At the r2SCAN level, palladium replacing gallium in cubic GaP (global-minimum configuration found for each charge state) (remark: the spin is unsure; not checked against measurements) shows a lowest principal value of the elastic dipole tensor for q = -1, E$_F$ = E$_{VBM}$ (positive = expansive) of -3.5 eV, an intermediate principal double-force moment of the defect (elastic dipole, positive = expansive), charge -1, Fermi level at the top of the valence band of -2.8 eV and a most positive principal value of the elastic dipole tensor for charge state -1, Fermi level pinned at the VBM (positive for an expansive defect) of 4.3 eV.
According to harmonic transition-state theory on optB88-vdW//rev-vdW-DF2, the surface reaction MoCl$_5$* + H* ⟶ MoCl$_4$* + HCl* over Si-terminated Mo$_3$Si(110) with 14.8 nm⁻² of preadsorbed H (surface cell area 1.35 nm²) (remark: the same calculation in rev-vdW-DF2 missed its lab check on clean surfaces' barriers; the layer rearranges into a higher form than its reference, and a lower one may exist; only an estimate, as no saddle converged; may be too fast, as any rise to the separated fragments isn't counted) has a log10 of the forward rate constant in site⁻¹ s⁻¹ at 200 °C and unit coverages of -0.1, a log10 of the forward rate constant in site⁻¹ s⁻¹ at 300 °C and unit coverages of 2.4 and a log10 of the forward rate constant in site⁻¹ s⁻¹ at 400 °C and unit coverages of 4.2.
At the ωB97M-V/SMD//B3LYP-D4 level, the second transition state in the aqueous cleavage of the Si-Ge bond of SiF3-Ge(GeH3)3 (a cluster model of SiGe) by HF2⁻ (3 further explicit waters, etchant at 1 mol/L, associative path; at this point: Si-F forms and H transfer) shows a Si-Ge Wiberg bond order (bond to the leaving group) of 0.81, an IAO partial charge of the central Si of 1.75 e, an IAO atomic charge on the departing Ge atom of -0.20 e and a WBI(Si–F, forming) of 0.14.
According to G0W0@ωB97X-D3(BJ)//ωB97X-D3(BJ), gaseous OsI3 (name: osmium triiodide) (remark: not checked against measurements) has a negative of the energy of occupied level 1 relative to vacuum, counted from the highest, degenerate levels grouped of 8.4 eV, a negative of the energy of occupied level 2 relative to vacuum, counted from the highest, degenerate levels grouped of 8.5 eV, a negative of the energy of occupied level 3 relative to vacuum, counted from the highest, degenerate levels grouped of 8.8 eV, a negative of the energy of occupied level 4 relative to vacuum, counted from the highest, degenerate levels grouped of 9.2 eV, a negative of the energy of occupied level 5 relative to vacuum, counted from the highest, degenerate levels grouped of 9.4 eV and a negative of the energy of occupied level 6 relative to vacuum, counted from the highest, degenerate levels grouped of 9.5 eV.